| formula | space group | functional | result |
|---|---|---|---|
| LaAgGeTe₃ | P2₁/m | r²SCAN+rVV10 | G-modulus 24.2 GPa; Young's modulus 60.3 GPa; Poisson's coefficient ν 0.25; crystal density 6.63 g/cm3; bulk modulus of elasticity 37.3 GPa; universal anisotropy index A^U 1.2 |
| Ba₃PaTi₂O₉ | P-3m1 | r2SCAN | magnetic moment per atom 0.07 μ_B/atom |
| Sc4C2SbTe | P-6m2 | r2SCAN | calculated energy gap 0.00 eV |
| SrNi₄O₈ | R-3m | r²SCAN+U | TN 3.6 K; T_MFA 6.5 K; paramagnetic Curie–Weiss temperature -13 K; magnon bandwidth W 2.5 meV |
| Sc₈GeTe₄Se₃ | R-3m | r2SCAN | main component Vzz of the EFG tensor at Ge 0.65 ×10²¹ V/m²; EFG asymmetry parameter η at the Ge site 0.00; modulus of the germanium nuclear quadrupole coupling e²Qq/h 3.10 MHz; highest Ge NQR frequency 0.516 MHz; main component Vzz of the EFG tensor at Se -1.59 ×10²¹ V/m²; EFG asymmetry parameter η at the Se site 0.77 |
| VCrPd₁₄ | P4/mmm | r2SCAN | V-3d N(EF) per eV per V atom 1.88; Cr-3d N(EF) per eV per Cr atom 1.48; Pd-4d N(EF) per eV per Pd atom 1.07 |
| Tl₂SnVBr₆ | P2₁/c | r²SCAN+U+rVV10 | per-atom electron population of the occupied Tl(6s) states 2.0; centre of gravity of the occupied Tl 6s states with respect to the top of the valence band -4.26 eV; per-atom electron population of the occupied Tl(6p) states 0.8; per-atom electron population of the occupied Sn(5s) states 1.9; centre of gravity of the occupied Sn 5s states with respect to the top of the valence band -5.51 eV; per-atom electron population of the occupied Sn(5p) states 1.4 |
| zinc tin arsenide | R3m | r²SCAN+rVV10 | mean Bader basin volume V_Bader of Zn 16.2 Å^3; mean Bader basin volume V_Bader of Sn 24.7 Å^3; mean Bader basin volume V_Bader of As 29.5 Å^3 |
| C18H20N2NiO4 | P-1 | r²SCAN+rVV10 shifted to the HSE06 gap | direct absorption edge (α = 1 μm⁻¹) 3.62 eV; calculated excess of the optical onset over the energy gap 0.37 eV; direct absorption edge (α = 10 μm⁻¹) 3.73 eV; linear absorption coefficient (direct transitions, 589 nm) 0.00 per μm; ideal solar cell efficiency for a 0.5 μm thick absorber with direct absorption only 0.9 % |
| BaCuIrO5 | P-1 | r2SCAN | compression modulus 68 GPa |
| C12H20ClN5 | P-1 | r²SCAN+rVV10 shifted to the HSE06 gap | direct absorption edge (α = 1 μm⁻¹) 4.94 eV; calculated excess of the optical onset over the energy gap 0.01 eV; direct absorption edge (α = 10 μm⁻¹) 4.99 eV; linear absorption coefficient (direct transitions, 589 nm) 0.00 per μm; ideal solar cell efficiency for a 0.5 μm thick absorber with direct absorption only 0.0 % |
| ZrRhSi | Pnma | r2SCAN | G-modulus 103 GPa; Young's modulus 263 GPa; Poisson's coefficient ν 0.27; crystal density 7.69 g/cm3; bulk modulus of elasticity 191 GPa; universal anisotropy index A^U 0.18 |
| Sc₃Ir₄In | R-3m | r2SCAN | interband ε2 at 0.5 eV 119; interband ε2 at 0.75 eV 92; interband ε2 at 1 eV 68; interband ε2 at 1.25 eV 42; interband ε2 at 1.5 eV 22; interband ε2 at 2 eV 15 |
| SrMg₂Ir₂B | P4/mmm | r2SCAN | DOS at the Fermi level (SOC included) 0.47 per eV per atom |
| AgNiCrF₆ | P-31c | r²SCAN+U shifted to the HSE06 gap | ordinary refractive index at 589 nm 1.59; refractive index nc at 589 nm 1.57 |
| Zr₂Fe₅B₄ | Fmmm | r2SCAN | density of states at the Fermi energy 0.44 per eV per atom |